Computed values

orthorhombic Au2Sr2AsP (space group Amm2, No. 38) was studied in HSE06 (remark: doubtful: it includes the strain energy of another functional's geometry), where its alloy formation enthalpy from the Cmc21 parent compounds SrAuP and SrAuAs equals 1.593 meV/atom.
orthorhombic Au4Sr4AsP3 (space group Imm2, No. 44) was studied in r2SCAN (remark: doubtful: it includes the strain energy of another functional's geometry), where its alloy formation enthalpy from the Cmc21 parent compounds SrAuP and SrAuAs equals 0.930 meV/atom.